Computed values

Task: estimate the r2SCAN meta-GGA result for YAlN₂ (space group #33).
Answer: theoretical widest gap near the Fermi level 2.775 eV and theoretical gap between filled and empty levels 2.775 eV

Q: What does SOGGA give for Te substituting for P in FePSe (space group P21/c) (1 in 12) (remark: doubtful: it includes the strain energy of another functional's geometry)?
A: The substitution energy is 1.3 eV.

Q: What does HSE06 hybrid DFT give for a Mg₂HfO₄(110) slab (space group #12) (12.6 Å thick layer)?
A: The theoretical smallest direct gap is 4.686 eV.

Task: estimate the SCAN+rVV10 result for Au incorporated on the Hg sublattice (AuHg) in ordered Cd₀.₅Hg₀.₅S (space group #166) (1-in-7 replacement) (remark: doubtful).
Answer: net spin moment of the cell 0.334 μB and largest spin moment on one atom 0.042 μB

Task: estimate the GGA-PBEsol result for In incorporated on the Fe sublattice (InFe) (next to 4 Fe and 4 Ge) in Fe₃Ge (space group #225) (doped with 8.33% indium).
Answer: density of states within about 0.4 eV of the Fermi level 0.797 states/eV per atom, spin polarisation near the Fermi level -11.77 %, net spin moment of the cell 20.89 μB and largest spin moment on one atom 2.478 μB

Task: estimate the TM result for a TaNiP(010) slab (space group #62) (5.3 Å thick layer).
Answer: work function 4.6 eV

Task: estimate the MACE-MPA-0 (machine-learned potential) result for NbRh (space group #11).
Answer: energy of formation -0.4 eV per atom

Task: estimate the r²SCAN+SOC result for a SrPdP(100) slab (space group #109) (8.4 Å thick layer) (remark: doubtful: it includes the strain energy of another functional's geometry).
Answer: surface energy 1.1 J/m²

Q: What does HSE06 hybrid DFT give for the (100) surface of Zr4TaC4 (space group I4/m) (14.5 Å film)?
A: The work function is 3.2 eV.

Task: estimate the HSE06 hybrid DFT result for Cl incorporated on the S sublattice (ClS) (site 5 of 10) in AgZn₃InS₅ (space group #1) (1-in-20 replacement).
Answer: theoretical widest gap near the Fermi level 1.357 eV, theoretical gap between filled and empty levels 0.554 eV, net spin moment of the cell 1 μB and largest spin moment on one atom 0.249 μB

Q: What does HSE06 hybrid DFT give for In3GaP3Sb (space group Amm2)?
A: The theoretical band gap is 0.8 eV.

Task: estimate the HISS result for a Zn₇Al(100) slab (space group #139) (5.8 Å thick layer).
Answer: work function 4.4 eV

Task: estimate the DFT-LDA result for RbClF (space group I4/mmm) (remark: doubtful: it includes the strain energy of another functional's geometry).
Answer: energy of formation -2.0 eV per atom

Q: What does WC give for Ni₅SnAs₂ (space group #71) (remark: doubtful: it includes the strain energy of another functional's geometry)?
A: The energy of formation is -0.2 eV per atom.

Task: estimate the GGA-PBEsol result for a MgSn₄Te₅(112̄0) slab (space group #166) (8.8 Å thick layer).
Answer: electron affinity 3.9 eV

Task: estimate the HSE06 hybrid DFT result for an In₂B₂As₃Sb(010) slab (space group #8) (9.3 Å thick layer) (remark: doubtful: it includes the strain energy of another functional's geometry).
Answer: surface energy 0.3 J/m²

Q: What does GGA-PBEsol give for a GaSnBi(110) slab (space group #107) (12.2 Å thick layer)?
A: The surface energy is 0.5 J/m².

Task: estimate the r2SCAN meta-GGA result for Ta₈Ru (space group #139).
Answer: volume 17 Å³ per atom

Q: What does PBEsol+SOC give for Pt₅Ni (space group #6)?
A: The density of states within about 0.4 eV of the Fermi level is 1.567 states/eV per atom, the largest spin moment on one atom is 0.673 μB and the largest orbital moment on one atom, in size is 0.046 μB.

Q: What does r²SCAN+D3(BJ)-ATM give for a neutral Cd vacancy (VCd) (site 2 of 2) in YCd₂SbO₆ (space group #146) (40-atom host supercell, chemical potentials taken from the elemental phases) (remark: doubtful: it includes the strain energy of another functional's geometry)?
A: The defect formation energy is 5.8 eV.

Task: estimate the PET-OMat-S (machine-learned potential) result for Mg4GaPb (space group P4/mmm).
Answer: volume 25 Å³ per atom

Q: What does GGA-PBEsol give for a K₂Pt(110) slab (space group #225) (10.6 Å thick layer)?
A: The surface energy is 0.3 J/m².

Task: estimate the SevenNet-0 (machine-learned potential) result for a MgGdAg(101̄0) slab (space group #189) (6.6 Å thick layer) (remark: not the ground state; doubtful: the cell's symmetry or starting geometry may have kept it from a lower structure).
Answer: surface energy 1.1 J/m²

Task: estimate the r²SCAN+SOC result for a neutral N interstitial defect (Nᵢ) in Y₈Ge₃SbTe₄ (space group #166) (32-atom host supercell, chemical potentials taken from the elemental phases) (remark: doubtful: it includes the strain energy of another functional's geometry).
Answer: defect formation energy -0.4 eV

Task: estimate the r2SCAN meta-GGA result for a neutral Sn vacancy (VSn) (site 3 of 5) in ordered Sn₀.₃₁₂₅Ge₀.₃₁₂₅Si₀.₃₇₅ (space group #1) (32 atoms/cell).
Answer: mean outward shift of the defect site's first shell of neighbours -0.428 Å and largest shift of a host atom 0.656 Å

Q: What does r2SCAN meta-GGA give for ordered Zr₁.₅Ti₁.₅Ir (space group #155) (remark: doubtful: the cell and its end members may not have kept one structure)?
A: The energy of mixing from Ti3Ir and Zr3Ir in the Pm-3n structure is 36.31 meV/atom.

Task: estimate the vdW-DF-C09 result for a neutral vanadium vacancy (Vac_{V}) in HfZrVS₆ (space group #146) (36 atoms/cell).
Answer: density of states within about 0.4 eV of the Fermi level 0.369 states/eV per atom, net spin moment of the cell 0.000 μB and largest spin moment on one atom 0.000 μB

Task: estimate the r²SCAN+D3(BJ)-ATM result for the (010) surface of In4HgTe3 (space group P2/c) (8.7 Å film).
Answer: density of states within about 0.2 eV of the Fermi level 0.333 states/eV per atom

Task: estimate the vdW-DF-cx result for CaAlF₆ (space group #225).
Answer: density of states within about 0.4 eV of the Fermi level 1.063 states/eV per atom

Task: estimate the HISS result for a CaZnIn₄(110) slab (space group #63) (8.6 Å thick layer).
Answer: work function 3.8 eV

Task: estimate the r²SCAN+rVV10 result for Ta₂Si₃C₅ (space group #8).
Answer: density of states within about 0.4 eV of the Fermi level 0.347 states/eV per atom

Task: estimate the DFT-LDA result for Pt6Ni5Si (space group Cmmm).
Answer: density of states within about 0.4 eV of the Fermi level 1.413 states/eV per atom, spin polarisation near the Fermi level -30.59 % and largest spin moment on one atom 0.614 μB